Simulation summary

crystal & space group & method & formation energy per atom [eV atom⁻¹] \\
\hline
tetragonal PbMgLi₂S₄ & I4̄, no. 82 & HSE & -0.99 \\